Q: What does r2SCAN with a full core hole give for an O atom (of a hydroxyl; neighbours Ga at 1.88 Å (which has 4 O), Ga at 2.12 Å (5 O), In at 2.39 Å (6 O); H at 0.999 Å; 1.0 Å from the defect) at interstitial H (charge +1; as a hydroxyl; nearest metals Ga at 2.3 Å, Ga at 2.3 Å, Ga at 2.5 Å, Ga at 2.9 Å and In at 3.2 Å) in amorphous In-Ga oxide (In:Ga = 1:1) (remark: such values missed their lab check; a learned potential made the glass)?
A: The shift of the onset of the O K-edge absorption (relative to the same atom without the defect) is 1.36 eV and the shift of the centroid of the O K-edge absorption (relative to the same atom without the defect) is 0.89 eV.

Q: What does r2SCAN with half a core hole give for an O atom (neighbours In at 2.16 Å (which has 6 O), In at 2.18 Å (6 O), In at 2.19 Å (6 O); 3.76 Å from the defect) at an O vacancy (charge 0; the missing O was bonded to 2 Ga and 1 Zn; nearest metals Zn at 1.4 Å, Ga at 1.6 Å, Ga at 2.6 Å, Ga at 3.2 Å and Zn at 3.5 Å) in amorphous InGaZnO4 cooled from the melt at 3 K/ps (remark: such values missed their lab check; a learned potential made the glass)?
A: The shift of the onset of the O K-edge absorption (relative to the same atom without the defect) is -0.65 eV and the shift of the centroid of the O K-edge absorption (relative to the same atom without the defect) is -0.34 eV.

Task: estimate the LAK with a full core hole on r2SCAN geometries result for an O atom (neighbours In at 2.03 Å (which has 5 O), In at 2.09 Å (5 O), In at 2.19 Å (6 O); 2.68 Å from the defect) at an O vacancy (charge +2; the missing O was bonded to 3 In and 1 Ga; nearest metals Ga at 2.1 Å, In at 2.5 Å, In at 2.5 Å, In at 2.6 Å and Zn at 2.8 Å) in a-InGaZnO (In:Ga:Zn = 4:1:1) (remark: such values missed their lab check; a learned potential made the glass).
Answer: shift of the onset of the O K-edge absorption (relative to the same atom without the defect) -0.63 eV and shift of the centroid of the O K-edge absorption (relative to the same atom without the defect) -0.18 eV

Q: What does r2SCAN with a full core hole give for an O atom (of a hydroxyl; neighbours In at 2.15 Å (which has 6 O), In at 2.16 Å (5 O), In at 2.64 Å (6 O); H at 0.970 Å; 0.97 Å from the defect) at interstitial H (charge +1; as a hydroxyl; nearest metals In at 2.5 Å, In at 2.6 Å, In at 2.9 Å, In at 3.2 Å and Zn at 3.2 Å) in amorphous In-Zn oxide (In:Zn = 1:1) (remark: such values missed their lab check; a learned potential made the glass; includes a lasting rearrangement of the glass)?
A: The shift of the onset of the O K-edge absorption (relative to the same atom without the defect) is 2.18 eV and the shift of the centroid of the O K-edge absorption (relative to the same atom without the defect) is 0.93 eV.

Q: What does r2SCAN with a full core hole give for an O atom (neighbours Ga at 1.83 Å (which has 4 O), Ga at 2.02 Å (4 O), Zn at 2.12 Å (4 O), In at 2.14 Å (5 O); 1.69 Å from the defect) at an O vacancy (charge +2; the missing O was bonded to 1 In, 1 Ga and 2 Zn; nearest metals Ga at 1.9 Å, In at 2.4 Å, Zn at 2.4 Å, Zn at 2.9 Å and Zn at 3.0 Å) in a-InGaZnO (In:Ga:Zn = 3:1:2) (remark: such values missed their lab check; a learned potential made the glass; includes a lasting rearrangement of the glass)?
A: The shift of the onset of the O K-edge absorption (relative to the same atom without the defect) is 0.51 eV and the shift of the centroid of the O K-edge absorption (relative to the same atom without the defect) is 0.34 eV.

Task: estimate the LAK with a full core hole on r2SCAN geometries result for an O atom (of a hydroxyl; neighbours Zn at 2.03 Å (which has 4 O), Zn at 2.05 Å (5 O), In at 2.26 Å (5 O); H at 0.979 Å; 0.98 Å from the defect) at interstitial H (charge +1; as a hydroxyl; nearest metals Zn at 2.3 Å, Zn at 2.4 Å, Zn at 2.4 Å, In at 2.5 Å and Ga at 3.0 Å) in a-InGaZnO (In:Ga:Zn = 4:2:3) (remark: such values missed their lab check; a learned potential made the glass).
Answer: shift of the onset of the O K-edge absorption (relative to the same atom without the defect) 2.30 eV and shift of the centroid of the O K-edge absorption (relative to the same atom without the defect) 0.79 eV

Q: What does r2SCAN with a full core hole give for an O atom (neighbours Zn at 1.93 Å (which has 4 O), Zn at 1.98 Å (4 O), Zn at 2.05 Å (4 O), In at 2.22 Å (6 O); 2.14 Å from the defect) at an O vacancy (charge +2; the missing O was bonded to 3 In and 1 Zn; nearest metals Zn at 1.7 Å, In at 2.6 Å, In at 2.7 Å, In at 2.8 Å and Zn at 3.2 Å) in In-Zn-O in the amorphous phase (In:Zn at. ratio 1:3) (remark: such values missed their lab check; a learned potential made the glass; includes a lasting rearrangement of the glass)?
A: The shift of the onset of the O K-edge absorption (relative to the same atom without the defect) is -0.22 eV and the shift of the centroid of the O K-edge absorption (relative to the same atom without the defect) is 0.33 eV.

Q: What does LAK with a full core hole on r2SCAN geometries give for an O atom (neighbours Ga at 1.84 Å (which has 4 O), In at 2.08 Å (5 O), In at 2.13 Å (5 O); 2.16 Å from the defect) at an O vacancy (charge +2; the missing O was bonded to 4 In; nearest metals In at 2.3 Å, In at 2.3 Å, In at 2.5 Å, In at 3.0 Å and In at 3.2 Å) in In-Ga-O in the amorphous phase (In:Ga at. ratio 3:1) (remark: such values missed their lab check; a learned potential made the glass; includes a lasting rearrangement of the glass)?
A: The shift of the onset of the O K-edge absorption (relative to the same atom without the defect) is -0.18 eV and the shift of the centroid of the O K-edge absorption (relative to the same atom without the defect) is -0.38 eV.

Task: estimate the r2SCAN with half a core hole result for an O atom (neighbours Ga at 1.82 Å (which has 4 O), In at 2.09 Å (5 O), In at 2.13 Å (5 O); 2.74 Å from the defect) at an O vacancy (charge +2; the missing O was bonded to 1 In and 2 Ga; nearest metals In at 2.2 Å, Ga at 3.0 Å, Ga at 3.0 Å, Zn at 3.1 Å and Ga at 3.4 Å) in amorphous In-Ga-Zn oxide (In:Ga:Zn = 1:1:2) (remark: such values missed their lab check; a learned potential made the glass).
Answer: shift of the onset of the O K-edge absorption (relative to the same atom without the defect) -0.71 eV and shift of the centroid of the O K-edge absorption (relative to the same atom without the defect) -0.19 eV

Q: What does r2SCAN with half a core hole give for an O atom (neighbours Ga at 1.83 Å (which has 4 O), Zn at 2.02 Å (4 O), In at 2.22 Å (5 O), In at 2.41 Å (6 O); 3.08 Å from the defect) at an O vacancy (charge +2; the missing O was bonded to 2 In, 1 Ga and 1 Zn; nearest metals Zn at 2.1 Å, In at 2.5 Å, In at 2.5 Å, Ga at 2.7 Å and In at 3.5 Å) in a-InGaZnO (In:Ga:Zn = 3:1:1) (remark: such values missed their lab check; a learned potential made the glass; includes a lasting rearrangement of the glass)?
A: The shift of the onset of the O K-edge absorption (relative to the same atom without the defect) is 0.35 eV and the shift of the centroid of the O K-edge absorption (relative to the same atom without the defect) is -0.21 eV.

Q: What does LAK with a full core hole on r2SCAN geometries give for an O atom (neighbours Zn at 2.01 Å (which has 4 O), Zn at 2.02 Å (4 O), Zn at 2.05 Å (4 O), Zn at 2.07 Å (4 O); 1.93 Å from the defect) at an O vacancy (charge +2; the missing O was bonded to 4 Zn; nearest metals Zn at 2.0 Å, Zn at 2.1 Å, Zn at 2.2 Å, Zn at 2.8 Å and Zn at 3.3 Å) in a-InGaZnO (In:Ga:Zn = 1:1:4) (remark: such values missed their lab check; a learned potential made the glass)?
A: The shift of the onset of the O K-edge absorption (relative to the same atom without the defect) is -0.28 eV and the shift of the centroid of the O K-edge absorption (relative to the same atom without the defect) is 0.03 eV.

Task: estimate the LAK with a full core hole on r2SCAN geometries result for an O atom (neighbours In at 2.15 Å (which has 3 O), In at 2.17 Å (5 O), In at 2.19 Å (5 O), In at 2.37 Å (6 O); 2.45 Å from the defect) at an O vacancy (charge 0; the missing O was bonded to 3 In; nearest metals In at 1.5 Å, In at 1.9 Å, In at 2.6 Å, In at 3.0 Å and In at 3.5 Å) in a-InGaZnO (In:Ga:Zn = 10:1:1) (remark: such values missed their lab check; a learned potential made the glass).
Answer: shift of the onset of the O K-edge absorption (relative to the same atom without the defect) -0.29 eV and shift of the centroid of the O K-edge absorption (relative to the same atom without the defect) -0.60 eV